DFT results

h-BN [No. 194], (C_B–V_N) defect complex, at the measured lattice, charge +1, spin 1/2, about C2v symmetry, nucleus: B with 3 N at 1.44 to 1.45 Å, 5.16 Å from the atom with the most spin, mean of 2 alike by DD-PBE0 on HSE06 geometries -> isotropic ¹¹B hyperfine coupling a 7.52 MHz, axial ¹¹B hyperfine coupling b (A∥ = a + 2b) 0.98 MHz, quadrupole coupling eQVzz/h of ¹¹B 3.75 MHz, net spin on the atom (in its Voronoi cell) 0.006 electrons